HSE06 hybrid DFT run on trigonal Nb₃W₂Mo₄ (P3̄m1) finished: calculated E_gap = 0.00 eV